Computed values

Within HSE06-D3(BJ)//r2SCAN+rVV10, the reaction Al* + 3 F* + 2 HCl(g) → Al vacancy + AlFCl2(g) + 2 HF(g) at a top Al atom (originally bonded to 2 O and 2 F) on amorphous Al2O3 surface with an F coverage of 7.2 nm⁻² (1.11 nm² cell) (remark: r2SCAN+rVV10 missed its lab check on which materials etch; one patch of a glass that a learned potential made; the surface is metastable, as it has a lower form) is found to have a ΔE_rxn per atom removed (overall reaction) of 3.52 eV.
The reaction Al* + 3 F* + 2 H(Me2amd)(g) → Al vacancy + AlF(Me2amd)2(g) + 2 HF(g) (Me2amd = N,N'-dimethylacetamidinate) at a top Al atom (originally bonded to 5 F) on amorphous AlF3 (1.39 nm² cell) was studied in RPBE//r2SCAN+rVV10 (remark: r2SCAN+rVV10 missed its lab check on which materials etch; one site of one small amorphous model), where its ΔE_rxn per atom removed (overall reaction) equals 2.96 eV.
The reaction Hf* + 4 F* + SiH4(g) → Hf vacancy + HfHF3(g) + SiH3F(g) at a top Hf atom (originally bonded to already come out onto the surface, 6.3 Å from its site, and has 6 F) on F-terminated m-HfO2(-111) (18.3 F nm⁻²) (in a rebuilt form of the surface, 1.31 nm² cell) was studied in rev-vdW-DF2//r2SCAN+rVV10 (remark: r2SCAN+rVV10 missed its lab check on which materials etch; the surface has many rebuilt forms, and lower ones may exist; the surface is metastable, as it has a lower form), where its ΔE_rxn per atom removed (overall reaction) equals 3.23 eV.